Within r²SCAN, Y₃PdNiCuSi₃ [P6̄] (under biaxial strain of +2.4% in the (0001) plane) is found to have a density of states within about 0.2 eV of the Fermi energy of 0.295 states/eV per atom, an energy relative to the unstrained structure of 9.553 meV per atom and an average in-plane stress (tensile positive) of 3.576 GPa.